Simulation summary

| compound | symmetry | system | functional | remark | highest-frequency Γ mode without LO–TO splitting [1/cm] | experiment |
|---|---|---|---|---|---|---|
| Ag₂InAlO₄ | P3̄m1, #164 | - | GGA-PBEsol | without LO-TO splitting | 681 | - |
| Ge₂BiGaTe₅ | Cm, #8 | at the lattice parameters of Ge₂BiSbTe₅ | r2SCAN meta-GGA | without LO-TO splitting | 204 | - |
| Ru₂O₅ | C2/m, #12 | - | r2SCAN meta-GGA | without LO-TO splitting | 785 | - |
| SiSeS | P2/m, #10 | - | rVV10 | without LO-TO splitting | 489 | - |
| Li2MgBr4 | Cmmm | - | r2SCAN meta-GGA | without LO-TO splitting | 339 | - |
| KLiTl₂O₂ | Cm, #8 | - | HSE06 hybrid DFT | without LO-TO splitting | 444 | - |
| IrAlS | Pmn21 | - | PET-OMat-S (machine-learned potential) | without LO-TO splitting | 449 | - |
| Y₂SeH₄ | R3̄m, #166 | at the lattice parameters of Y₂SH₄ | r2SCAN+D3(BJ) | without LO-TO splitting | 1288 | - |
| VSe | P-6m2 | - | r2SCAN meta-GGA | without LO-TO splitting | 303 | - |
| ZnCd₄SSe₄ | Imm2, #44 | shear strain of +4.5% between the [100] and [010] directions | r2SCAN meta-GGA | without LO-TO splitting | 270 | - |
| LaCu₂Si | R3̄m, #166 | - | r2SCAN meta-GGA | without LO-TO splitting | 330 | - |
| BaLaCd₂Zn₂ | P3̄m1, #164 | - | PET-OMAD-S (machine-learned potential) | without LO-TO splitting | 139 | - |
| vanadium dioxide(R) | - | +2% uniaxial strain parallel to [110] | HSE12s | without LO-TO splitting | 833 | unstrained VO2 (low-temperature phase, P21/c): highest zone-centre phonon 710 cm⁻¹ (infrared-active, E perpendicular to a_m, infrared spectroscopy) |
| rock salt zirconium monocarbide | Fm3̄m, #225 | -1% uniaxial strain parallel to [111] | HSE06 hybrid DFT | without LO-TO splitting | 419 | unstrained ZrC (Fm-3m): zone-centre TO phonon 13 THz, or 434 cm⁻¹ (zone-centre optical mode, TO and LO not distinguished) |
| Hf₂TiAg | P4/mmm, #123 | - | PET-MAD-S 1.6 (machine-learned potential) | without LO-TO splitting | 215 | - |
| copper(II) selenite (CuSeO₃) | P1̄, #2 | under 8 GPa pressure | r2SCAN+D3(BJ) | not the ground state; without LO-TO splitting | 829 | - |